Simulation summary

Within rev-vdW-DF2, trigonal CuWS$_3$Se (P3m1, trigonal) (under 3 GPa) is found to have a DOS near E$_F$ (about ±0.2 eV) of 0.622 states/eV per atom.
hexagonal MnAu$_3$B$_2$C$_2$ (P$\bar{6}$m2, hexagonal) was studied in revPBE, where its DOS near E$_F$ (about ±0.2 eV) equals 0.497 states/eV per atom.
monoclinic NbPtS$_4$ (P2/m, monoclinic) (under 0.5 GPa) was studied in GFN1-xTB (tight binding), where its DOS near E$_F$ (about ±0.2 eV) equals 0.894 states/eV per atom.
Within rev-vdW-DF2, GeSi2C2 (R3m) is found to have an enthalpy of formation of 0.62 eV atom⁻¹.
Within DFT-PBEsol, an isolated sheet of lead selenide (in the unit cell of SnSe) is found to have an average nearest-neighbor distance ⟨d$_{NN}$⟩ of 2.809 Å, a thickness d from the bottommost to the topmost atom of 2.842 Å and an average Pb-site bond length (5 nearest neighbors) of 2.953 Å.
hexagonal WMo$_3$Te$_8$ (P$\bar{6}$m2, hexagonal) (+2.4% equibiaxial strain in (0001), other strain components zero) was studied in DFT-PBE, where its calculated lowest direct bandgap equals 0.809 eV.
Within PET-OMAD-S (machine-learned potential), trigonal SnSi$_5$ (P3m1, trigonal) (-2.4% equibiaxial strain in (0001)) is found to have a lowest zone-center optical phonon frequency (negative if imaginary) of 50.70 1/cm.
Within PET-OMat-S (machine-learned potential), monoclinic PtNi$_3$GeSi$_3$ (Pm, monoclinic) is found to have a Voigt–Reuss–Hill shear modulus of 59.35 GPa and an E$_{Hill}$ of 158.1 GPa.